Task: estimate the AM05 result for a neutral Sb-on-P antisite (site 1 of 5) in In8P5Sb3 [Cm] (32-atom cell, from the pure elements) (remark: doubtful: it includes the strain energy of another functional's geometry).
Answer: formation energy E_f 0.37 eV

Q: What does r2SCAN give for Sn substituting for Al in Au5Al2 [P-1] (1 in 8)?
A: The DOS near EF (about ±0.4 eV) is 0.249 states/eV per atom.

Q: What does r²SCAN+D3(BJ) give for a neutral Cd vacancy (site 1 of 4) in Cd7S5Se2 [I-4m2] (28-atom cell, from the pure elements) (remark: doubtful: it includes the strain energy of another functional's geometry)?
A: The formation energy E_f is 4.35 eV.

Q: What does MACE-MPA-0 (machine-learned potential) give for the point defect Ag_Ir in rhombohedral BaIrNiCu [R3m] (1 out of 8)?
A: The substitution energy E_sub is 0.39 eV.

Q: What does r²SCAN+rVV10 give for the trigonal RbFeO6I(11-20) surface [P312] (d_slab = 7.5 Å)?
A: The ionization potential is 6.75 eV.

Task: estimate the HSE06 result for a (001) film of Pd4Au3 (about 10 Å thick ({110} on the underlying cubic axes), with Ni for the outermost Pd).
Answer: DOS near EF (about ±0.2 eV) 0.263 states/eV per atom, spin polarisation near the Fermi level 3.65 % and maximum site-projected spin moment 0.994 μ_B

Task: estimate the r2SCAN result for the point defect Pd_Ag in cubic Ba3SrAg [Pm-3m] (14.3% Pd substitution).
Answer: lattice parameter a 6.575 Å, ⟨d⟩ from the doped site to its 6 NNs 3.171 Å and change in average atomic volume -1.370 %

Q: What does LDA give for the point defect Pb_Si (site 2 of 2) in monoclinic silicon diselenide [P21/c] (1 out of 8) (remark: doubtful: it includes the strain energy of another functional's geometry)?
A: The substitution energy E_sub is 1.38 eV.

Task: estimate the r2SCAN result for the rhombohedral CoPt3(10-10) surface [R-3m] (d_slab = 7.8 Å).
Answer: magnetization M 0.78 μB/atom

Task: estimate the PBEsol result for tetragonal TiAgZnIn [P4mm].
Answer: elastic stiffness constant C13 91.59 GPa, elastic stiffness constant C33 139.6 GPa, elastic stiffness constant C44 60.06 GPa, ν (Hill average) 0.322, isotropic aggregate VP 4.496 km/s and transverse sound velocity vt of the polycrystalline aggregate 2.303 km/s

Q: What does r2SCAN give for the point defect Hg_Ga (site 4 of 5) in triclinic InGa5As3Sb3 [P1] (1 out of 20)?
A: The lattice parameter a is 4.221 Å, the b is 7.361 Å, the lattice constant c is 11.16 Å, the ⟨d⟩ from the doped site to its 4 NNs is 2.711 Å and the change in average atomic volume is 0.607 %.

Q: What does r2SCAN give for monoclinic Fe3Co2Ni7 [C2] (remark: doubtful: it includes the strain energy of another functional's geometry)?
A: The E_f is -0.11 eV atom⁻¹.

Q: What does r2SCAN give for tetragonal CsAuC2 [P4/mmm]?
A: The atomic volume is 29.7 Å3/atom.

Task: estimate the HSE06 result for the point defect Te_P in trigonal TaCo2P2 [P-3m1] (1 out of 12).
Answer: substitution energy E_sub 3.30 eV

Q: What does PBEsol give for C substituting for N (next to 1 Hf, 1 Ti and 4 Zr) in Hf2ZrTiN4 [P4mm] (1 in 16)?
A: The substitution energy E_sub is 1.83 eV.

Q: What does LDA give for hexagonal Ni2SnSb [P-6m2] (remark: doubtful: it includes the strain energy of another functional's geometry)?
A: The E_f is -0.34 eV atom⁻¹.

Task: estimate the r2SCAN result for the point defect Sc_Y (next to 2 B and 4 Se) in tetragonal Y5BSe4 [I4/m] (1 out of 15).
Answer: substitution energy E_sub 0.62 eV

Task: estimate the r2SCAN result for the point defect Pd_Ir in monoclinic ScIrO4 [P21/c] (1 out of 8).
Answer: lattice parameter a 7.383 Å, b 5.121 Å, lattice constant c 7.174 Å, ⟨d⟩ from the doped site to its 6 NNs 2.006 Å and change in average atomic volume 0.035 %

Task: estimate the SOGGA result for monoclinic cesium tetrachloromanganate(II) [C2/m].
Answer: maximum site-projected spin moment 4.377 μ_B
When Cs2MnCl4 (α (low-temperature, K2NiF4 type), I4/mmm) is measured, the ordered moment is 4.9 μB (for Mn, 4.2 K, neutron diffraction).

Q: What does SOGGA11 give for the point defect V_Al⁰ (next to 6 Al and 8 Ni) in orthorhombic PtNi5Al6 [Pmmm] (24-atom cell, chemical potentials of the pure elements) (remark: doubtful: it includes the strain energy of another functional's geometry)?
A: The formation energy E_f is 1.88 eV.

Task: estimate the PBEsol result for the rhombohedral CuAlF6(11-20) surface [R-3] (d_slab = 4.8 Å).
Answer: maximum site-projected spin moment 0.000 μ_B

Q: What does r2SCAN give for the (10-10) surface of PdNi5 [P-3m1] (6.6 Å film)?
A: The average nearest-neighbour interatomic distance is 2.410 Å, the separation of the film's two opposite outermost atomic planes is 5.459 Å and the shortest interatomic distance is 2.377 Å.

Q: What does r²SCAN+D3(BJ) give for Al substituting for Si (site 4 of 5) in GeSi5C6 [Cm] (10% Al)?
A: The DOS near EF (about ±0.4 eV) is 0.043 states/eV per atom.

Task: estimate the r²SCAN+D3(BJ) result for the point defect N_i⁰ in trigonal RhCu2Al3 [P-3m1] (supercell of 36 atoms).
Answer: DOS near EF (about ±0.4 eV) 0.253 states/eV per atom

Q: What does HSE06 give for tetragonal Ba5Ca [P4/mmm]?
A: The DOS near EF (about ±0.2 eV) is 1.020 states/eV per atom.

Q: What does HSE06 give for the orthorhombic Hf2WTiO8(100) surface [Cmm2] (d_slab = 10.0 Å)?
A: The ionization potential is 5.13 eV.

Q: What does rMS-RPBEl give for orthorhombic WMoRh2 [Pmm2]?
A: The DOS near EF (about ±0.4 eV) is 0.759 states/eV per atom.

Q: What does PBEsol give for a neutral La vacancy (next to 2 As and 4 Se) in La8As3Se5 [R-3m] (32-atom cell, from the pure elements) (remark: doubtful)?
A: The formation energy E_f is 3.18 eV.

Q: What does rev-vdW-DF2 give for a sheet of TiBr2 [C2/m] (2 layers)?
A: The CBM depth below vacuum is 4.35 eV.

Task: estimate the optB88-vdW result for the (11-20) surface of Al4PAsSb2 [P3m1] (8.3 Å film).
Answer: calculated direct band gap 1.374 eV

Task: estimate the r2SCAN result for the tetragonal Hf4Se(100) surface [I-42d] (d_slab = 4.1 Å).
Answer: DOS near EF (about ±0.2 eV) 0.930 states/eV per atom

Task: estimate the r²SCAN+rVV10 result for the point defect W_In in chalcopyrite copper indium sulfide [I-42d] (1 out of 10).
Answer: M_tot per cell 1.074 μ_B and maximum site-projected spin moment 0.598 μ_B